Crystal; Space group; Functional; Result
SnSrTe2; P2_1/c; r2SCAN+rVV10; "principal EFG component Vzz at the Sr site 0.58 ×10²¹ V/m²; EFG asymmetry parameter η at the Sr site 0.41; absolute value of the nuclear quadrupole coupling constant of strontium 4.28 MHz; highest NQR transition frequency for Sr 0.703 MHz; principal EFG component Vzz at the Sn site -2.41 ×10²¹ V/m²; EFG asymmetry parameter η at the Sn site 0.63"
Ga2HfZn2; Cmcm; r²SCAN; "principal EFG component Vzz at the Hf site 1.66 ×10²¹ V/m²; EFG asymmetry parameter η at the Hf site 0.04; absolute value of the nuclear quadrupole coupling constant of hafnium 135 MHz; highest NQR transition frequency for Hf 29.0 MHz"
Cl4InK3; Cmmm; r2SCAN+rVV10; "principal EFG component Vzz at the In site 0.36 ×10²¹ V/m²; EFG asymmetry parameter η at the In site 0.73; absolute value of the nuclear quadrupole coupling constant of indium 6.77 MHz; highest NQR transition frequency for In 1.08 MHz"
YMg2Ru; Cmcm; r²SCAN; "principal EFG component Vzz at the Y site 6.93 ×10²¹ V/m²; EFG asymmetry parameter η at the Y site 0.69; principal EFG component Vzz at the Mg site 1.34 ×10²¹ V/m²; EFG asymmetry parameter η at the Mg site 0.80; absolute value of the nuclear quadrupole coupling constant of magnesium 6.44 MHz; highest NQR transition frequency for Mg 1.76 MHz"
Sr2SbAs2; P4/mbm; r2SCAN+rVV10; "principal EFG component Vzz at the Sr site -4.59 ×10²¹ V/m²; EFG asymmetry parameter η at the Sr site 0.96; absolute value of the nuclear quadrupole coupling constant of strontium 33.9 MHz; highest NQR transition frequency for Sr 5.20 MHz; principal EFG component Vzz at the Sb site -33.3 ×10²¹ V/m²; EFG asymmetry parameter η at the Sb site 0.00"
GeHfS4; Cmc2_1; r2SCAN+rVV10; "principal EFG component Vzz at the Hf site -4.08 ×10²¹ V/m²; EFG asymmetry parameter η at the Hf site 0.92; absolute value of the nuclear quadrupole coupling constant of hafnium 333 MHz; highest NQR transition frequency for Hf 64.8 MHz; principal EFG component Vzz at the Ge site -15.1 ×10²¹ V/m²; EFG asymmetry parameter η at the Ge site 0.14"
Ga2Se2Te; I4_1md; r2SCAN+rVV10; "principal EFG component Vzz at the Se site -10.1 ×10²¹ V/m²; EFG asymmetry parameter η at the Se site 0.06"
CoMnP2Zr; I-4m2; r²SCAN; "principal EFG component Vzz at the Zr site -3.84 ×10²¹ V/m²; EFG asymmetry parameter η at the Zr site 0.00; absolute value of the nuclear quadrupole coupling constant of zirconium 16.4 MHz; highest NQR transition frequency for Zr 4.91 MHz; principal EFG component Vzz at the Mn site 0.35 ×10²¹ V/m²; EFG asymmetry parameter η at the Mn site 0.00"
In2Rh2O7; Fd-3m; r²SCAN; "principal EFG component Vzz at the In site -10.6 ×10²¹ V/m²; EFG asymmetry parameter η at the In site 0.00; absolute value of the nuclear quadrupole coupling constant of indium 198 MHz; highest NQR transition frequency for In 33.1 MHz; principal EFG component Vzz at the Rh site -6.89 ×10²¹ V/m²; EFG asymmetry parameter η at the Rh site 0.00"
RhSiTa; Pnma; r²SCAN; "principal EFG component Vzz at the Si site -0.73 ×10²¹ V/m²; EFG asymmetry parameter η at the Si site 0.64"
MgRh2Ti; P4/mmm; r²SCAN; "principal EFG component Vzz at the Mg site -0.03 ×10²¹ V/m²; principal EFG component Vzz at the Ti site 1.40 ×10²¹ V/m²; EFG asymmetry parameter η at the Ti site 0.00; absolute value of the nuclear quadrupole coupling constant of titanium 8.35 MHz; highest NQR transition frequency for Ti 1.79 MHz; principal EFG component Vzz at the Rh site -3.80 ×10²¹ V/m²"
La2IrS5; Pbam; r²SCAN; "principal EFG component Vzz at the La site 4.72 ×10²¹ V/m²; EFG asymmetry parameter η at the La site 0.69; absolute value of the nuclear quadrupole coupling constant of lanthanum 23.5 MHz; highest NQR transition frequency for La 4.78 MHz"
Ag3Al4AuLa2; P-4m2; r²SCAN; "principal EFG component Vzz at the La site 4.63 ×10²¹ V/m²; EFG asymmetry parameter η at the La site 0.00; absolute value of the nuclear quadrupole coupling constant of lanthanum 23.1 MHz; highest NQR transition frequency for La 4.94 MHz"
Ba2ScMoO6; I4/mmm; r2SCAN+U; "principal EFG component Vzz at the Ba site -3.64 ×10²¹ V/m²; EFG asymmetry parameter η at the Ba site 0.00; absolute value of the nuclear quadrupole coupling constant of barium 20.8 MHz; highest NQR transition frequency for Ba 10.4 MHz; principal EFG component Vzz at the Sc site 2.03 ×10²¹ V/m²; EFG asymmetry parameter η at the Sc site 0.00"
RhPt2Ge3; R-3c; r²SCAN; "principal EFG component Vzz at the Rh site -5.60 ×10²¹ V/m²; EFG asymmetry parameter η at the Rh site 0.00; principal EFG component Vzz at the Ge site -4.11 ×10²¹ V/m²; EFG asymmetry parameter η at the Ge site 0.81; absolute value of the nuclear quadrupole coupling constant of germanium 19.5 MHz; highest NQR transition frequency for Ge 3.06 MHz"
TlScGeCl6; P312; r2SCAN+rVV10; "principal EFG component Vzz at the Ge site 0.30 ×10²¹ V/m²; EFG asymmetry parameter η at the Ge site 0.00; absolute value of the nuclear quadrupole coupling constant of germanium 1.43 MHz; highest NQR transition frequency for Ge 0.238 MHz; principal EFG component Vzz at the Cl site -6.42 ×10²¹ V/m²; EFG asymmetry parameter η at the Cl site 0.38"
N2RaV; Cmce; r²SCAN; "principal EFG component Vzz at the Ra site -27.7 ×10²¹ V/m²; EFG asymmetry parameter η at the Ra site 0.44; principal EFG component Vzz at the V site -5.48 ×10²¹ V/m²; EFG asymmetry parameter η at the V site 0.93; absolute value of the nuclear quadrupole coupling constant of vanadium 6.89 MHz; highest NQR transition frequency for V 1.34 MHz"
BiFeSc4; C2/c; r²SCAN; "principal EFG component Vzz at the Fe site -2.52 ×10²¹ V/m²; EFG asymmetry parameter η at the Fe site 0.58; principal EFG component Vzz at the Bi site 26.4 ×10²¹ V/m²; EFG asymmetry parameter η at the Bi site 0.28; absolute value of the nuclear quadrupole coupling constant of bismuth 269 MHz; highest NQR transition frequency for Bi 44.5 MHz"
F2O4RbSSb; Pna2_1; r²SCAN; "principal EFG component Vzz at the Rb site 2.30 ×10²¹ V/m²; EFG asymmetry parameter η at the Rb site 0.33; absolute value of the nuclear quadrupole coupling constant of rubidium 7.41 MHz; highest NQR transition frequency for Rb 3.77 MHz; principal EFG component Vzz at the Sb site -37.2 ×10²¹ V/m²; EFG asymmetry parameter η at the Sb site 0.21"
Li3O4Ta; I4/mmm; r²SCAN; "principal EFG component Vzz at the Ta site -62.2 ×10²¹ V/m²; EFG asymmetry parameter η at the Ta site 0.00; absolute value of the nuclear quadrupole coupling constant of tantalum 4768 MHz; highest NQR transition frequency for Ta 1022 MHz"
Br6PbPu; C2/m; r2SCAN+rVV10; "principal EFG component Vzz at the Pb site -9.59 ×10²¹ V/m²; EFG asymmetry parameter η at the Pb site 0.92"
AuBaGaIn2; I4mm; r²SCAN; "principal EFG component Vzz at the Ba site 6.83 ×10²¹ V/m²; EFG asymmetry parameter η at the Ba site 0.00; absolute value of the nuclear quadrupole coupling constant of barium 39.0 MHz; highest NQR transition frequency for Ba 19.5 MHz; principal EFG component Vzz at the In site -8.10 ×10²¹ V/m²; EFG asymmetry parameter η at the In site 0.17"
Ge4NbV; C2/m; r²SCAN; "principal EFG component Vzz at the Nb site -1.88 ×10²¹ V/m²; EFG asymmetry parameter η at the Nb site 0.50; absolute value of the nuclear quadrupole coupling constant of niobium 14.6 MHz; highest NQR transition frequency for Nb 2.38 MHz; principal EFG component Vzz at the V site -1.38 ×10²¹ V/m²; EFG asymmetry parameter η at the V site 0.96"
AlZn3Zr2; Fmmm; r²SCAN; "principal EFG component Vzz at the Al site 2.24 ×10²¹ V/m²; EFG asymmetry parameter η at the Al site 0.01; absolute value of the nuclear quadrupole coupling constant of aluminum 7.94 MHz; highest NQR transition frequency for Al 2.38 MHz"
B4FeIr2Rh2Y2; Fmmm; r²SCAN; "principal EFG component Vzz at the B site 1.03 ×10²¹ V/m²; EFG asymmetry parameter η at the B site 0.83; absolute value of the nuclear quadrupole coupling constant of boron 1.01 MHz; highest NQR transition frequency for B 0.561 MHz"
CeCs3Pb2Se6; C2/m; r2SCAN+rVV10; "principal EFG component Vzz at the Pb site -0.91 ×10²¹ V/m²; EFG asymmetry parameter η at the Pb site 0.11"
B2FeTa2; Cmmm; r²SCAN; "principal EFG component Vzz at the B site -0.15 ×10²¹ V/m²; EFG asymmetry parameter η at the B site 0.21; absolute value of the nuclear quadrupole coupling constant of boron 0.147 MHz; highest NQR transition frequency for B 0.074 MHz"
Ag2SrTe2; Pnma; r2SCAN+rVV10; "principal EFG component Vzz at the Sr site -2.84 ×10²¹ V/m²; EFG asymmetry parameter η at the Sr site 0.59; absolute value of the nuclear quadrupole coupling constant of strontium 20.9 MHz; highest NQR transition frequency for Sr 3.39 MHz"
TiPdSi; Pnma; r²SCAN; "principal EFG component Vzz at the Ti site -1.51 ×10²¹ V/m²; EFG asymmetry parameter η at the Ti site 0.22; absolute value of the nuclear quadrupole coupling constant of titanium 9.00 MHz; highest NQR transition frequency for Ti 1.92 MHz; principal EFG component Vzz at the Si site 1.00 ×10²¹ V/m²; EFG asymmetry parameter η at the Si site 0.86"
VAu4; I4/m; r²SCAN; "principal EFG component Vzz at the V site 0.95 ×10²¹ V/m²; EFG asymmetry parameter η at the V site 0.42; absolute value of the nuclear quadrupole coupling constant of vanadium 1.20 MHz; highest NQR transition frequency for V 0.252 MHz"
Al2GeO7Sr2; P2_1; r²SCAN; "principal EFG component Vzz at the Ge site -6.86 ×10²¹ V/m²; EFG asymmetry parameter η at the Ge site 0.13; absolute value of the nuclear quadrupole coupling constant of germanium 32.5 MHz; highest NQR transition frequency for Ge 5.41 MHz"
AuGdRaSe3; Cmcm; r2SCAN+rVV10; "principal EFG component Vzz at the Ra site -4.28 ×10²¹ V/m²; EFG asymmetry parameter η at the Ra site 0.98; principal EFG component Vzz at the Gd site 5.53 ×10²¹ V/m²; EFG asymmetry parameter η at the Gd site 0.55; absolute value of the nuclear quadrupole coupling constant of gadolinium 170 MHz; highest NQR transition frequency for Gd 89.1 MHz"